At the RPBE//rev-vdW-DF2 level, the reaction Ru(acac)* + H* → Ru* + Hacac* on Ru(10-15) (Hacac: acetylacetone (enol), acac: acetylacetonate) (remark: the saddle is only one stage's, and another may be higher; DFT didn't follow the whole path) shows a transition-state energy relative to the separately adsorbed reactants of 1.84 eV.
At the r2SCAN+rVV10//rev-vdW-DF2 level, bromine-assisted abstraction NH₃* + Br* → NH₂* + HBr* on Mo(110) precovered with 3.6 Br per nm² (surface cell area 1.12 nm²) (remark: the same calculation in rev-vdW-DF2 missed its lab check on clean surfaces' barriers) shows a transition-state energy relative to the separately adsorbed reactants of 1.92 eV and a reverse activation energy relative to the separately adsorbed products of 0.24 eV.
According to optB88-vdW//rev-vdW-DF2, the reaction Rh(acac)* + O* → Rh(CH3C(O)CHC(CH2)O)* + OH* on Rh(211) (acac: acetylacetonate) (remark: the same calculation in rev-vdW-DF2 missed its lab check) has a transition-state energy relative to the separately adsorbed reactants of 1.18 eV.
At the rev-vdW-DF2 level, the reaction IrCp(CO)2* + O* → Ir(CO)2* + cyclo[CH(O)CHCHCHCH]* on Ir(111) (remark: this method missed its lab check; the saddle is only one stage's, and another may be higher; DFT didn't follow the whole path) shows a transition-state energy relative to the separately adsorbed reactants of 1.47 eV.